Simulation summary

When Ir in Fm-3m (under [110] uniaxial compressive stress) is calculated with DFT-r2SCAN (remark: past the first instability in r2SCAN), the distance between the Ir-Ir neighbours that the load stretches most (at 19% compressive strain) is 2.908 Å, the distance between the Ir-Ir neighbours that the load stretches most (at 20% compressive strain) is 2.938 Å and the distance between the Ir-Ir neighbours that the load stretches most (at 22% compressive strain) is 2.992 Å.